DFT results

Crystal & Symmetry & Method & Rigidity modulus [GPa] & Young's modulus E [GPa] \\
\hline
Ca₂FeCrO₅ & #62 & r²SCAN+U & 69 & 178 \\